Simulation summary

Q: What does r²SCAN give for the (001) surface of KHgSe [C2/m] (21.7 Å film)?
A: The E_surf is 0.17 J m-2.

Task: estimate the r²SCAN result for an InMg5Rh4(110) slab [P4/mmm] (film 6.6 angstroms in thickness).
Answer: E_surf 1.48 J m-2

Task: estimate the r²SCAN result for an Au2MoNi(110) slab [P4mm] (film 3.9 angstroms in thickness).
Answer: E_surf 1.64 J m-2

Q: What does HSEsol give for a cotunnite-type F2Mn(010) slab (film 10.5 angstroms in thickness) (remark: not the ground state; doubtful: it includes the strain energy of another functional's geometry)?
A: The E_surf is 0.28 J m-2.

Task: estimate the mBEEF result for a Hg3Yb(10-10) slab [P6_3/mmc] (film 11.2 angstroms in thickness) (remark: doubtful: it includes the strain energy of another functional's geometry).
Answer: E_surf 0.47 J m-2

Task: estimate the WC result for a double perovskite Ca2CoO6Te(010) slab (film 8.4 angstroms in thickness) (remark: doubtful: it includes the strain energy of another functional's geometry).
Answer: E_surf 0.84 J m-2

Task: estimate the CHGNet 0.3.0 (machine-learned potential) result for an Al5Co4Mn(110) slab [P4/mmm] (film 8.0 angstroms in thickness).
Answer: E_surf 1.24 J m-2

Q: What does HSE give for the (110) surface of Hf3Au5 [P4/mmm] (12.4 Å film) (remark: doubtful: it includes the strain energy of another functional's geometry)?
A: The E_surf is 1.34 J m-2.